When Cu₂IrZn(104) surface (P4/nmm) (slab: large) is calculated with the study of adsorption in BEEF-vdW (on RPBE's structures), the BEEF-vdW ensemble uncertainty in the O adsorption energy is 0.29 eV, the Bayesian error estimate for the CO adsorption energy (BEEF-vdW) is 0.13 eV and the BEEF-vdW ensemble spread of the difference between the O* and CO* binding energies is 0.35 eV.